With PBEsol, we obtain for In grain-boundary diffusion in the (112̄2)[11̄00] symmetric tilt GB of HCP Ru (remark: the same calculation in r2SCAN missed its lab check) an excess energy of In on a substitutional site over the most favorable In configuration there of 0.00 eV and an E(In_Ru + V_Ru pair) − E(most stable In state there) of 1.91 eV.
With LC-ωPBE-D3(BJ)/SMD//B3LYP-D4, we obtain for Si(CH₃)(OH)₂-OSi(OH)₃ (cluster model of a low-k organosilicate) undergoing aqueous Si-O bond cleavage by HO₂⁻ that retains its O-O bond (3 added explicit waters, c(etchant) = 1 mol/L, along the associative path) (remark: this method missed its lab check) a Gibbs free energy of the reactant complex relative to the separated reactants at 25 °C of -15.9 kJ/mol, a G(TS1) − G(separated reactants) for Si–O formation at 25 °C of 25.9 kJ/mol, a Gibbs free energy change for forming the intermediate adduct from the separated reactants at 25 °C of 17.7 kJ/mol, a relative Gibbs energy of TS2 (Si-O cleavage and H transfer, 25 °C, separated reactants = 0) of 57.6 kJ/mol and a free energy of the product complex with respect to the isolated reactants at 25 °C of 11.5 kJ/mol.
Calculations on an O atom (bonded to 2 In and 2 Zn at 1.93 to 2.28 Å) in amorphous In-Ga-Zn oxide (In:Ga:Zn = 5:1:3) (defect-free, quenched sample 5) with LAK on r2SCAN geometries (remark: such values missed their lab check; a learned potential made the glass) yield an oxygen-17 quadrupolar coupling C_Q of 3.96 MHz.
With r2SCAN+rVV10, we obtain for the reaction SiH2(NEt2)2 → SiH2(NEt2)* + NEt2* (dissociative adsorption) on bare α-Al2O3(0001) (1.37 nm² cell) (remark: the saddle may be that of another motion) a ZPVE correction to ΔE‡ referenced to the adsorbed reactants of -0.04 eV and a ΔZPE (separated reactants → transition state) of -0.01 eV.
Calculations on an O atom (bonded to 2 In, 1 Ga and 1 Zn; 2.68 Å from the defect) at an O vacancy holding two H (charge 0; as two H on metals; the missing O was bonded to 3 In and 1 Zn; nearest metals Zn at 2.3 Å, In at 2.3 Å, In at 2.4 Å, In at 2.5 Å and In at 3.0 Å) in amorphous In-Ga-Zn-O (In:Ga:Zn = 1:3:6) with r2SCAN (remark: not checked against measurements; a learned potential made the glass; with the core hole its sign may differ) yield an initial-state O 1s core-level binding energy shift relative to the O average in the defect-free film of -0.11 eV and an O 1s binding energy shift without final-state effects, relative to the same atom in the absence of the defect of -0.06 eV.
Calculations on a single W adatom on Al(111) with Pt in a quarter of its top layer with PBEsol (remark: not checked against measurements; the search for paths was incomplete; a lower site may have been missed; the adatom is metastable, as it's lower once it enters or rearranges the surface; it may sink or react before it hops; a saddle lies slightly off the traced path; the added element's arrangement is assumed) yield an adatom–substrate atom exchange barrier of 0.003 eV.
With binary-encounter-Bethe (BEB) theory on G0W0 levels//ωB97X-D3(BJ), we obtain for gaseous ZrCl3(NHMe) (name: trichloro(methylamido)zirconium) (remark: not checked against measurements) an electron-impact total ionization cross section (TICS) at 12 eV of 0.292 Å², an electron-impact total ionization cross section (TICS) at 15 eV of 2.91 Å², an electron-impact total ionization cross section (TICS) at 20 eV of 7.75 Å², an electron-impact total ionization cross section (TICS) at 30 eV of 14.1 Å², an electron-impact total ionization cross section (TICS) at 50 eV of 19.1 Å² and an electron-impact total ionization cross section (TICS) at 70 eV of 20.0 Å².
With rev-vdW-DF2, we obtain for SiH₂Cl₂ adsorbed on CsCl-type RuSi(110), Ru/Si termination, O precoverage 12.3 nm⁻² (A = 0.97 nm²) (remark: this method missed its lab check on clean surfaces; the surface itself rearranges; it may split as it lands; an adsorbed state may be short-lived; the layer has a lower arrangement that the search missed; the search may have missed a lower arrangement of the layer; may include a further rebuilding of the surface; it binds differently on the clean surface) a change in adsorption energy relative to the clean surface (positive = weaker binding) of 1.28 eV.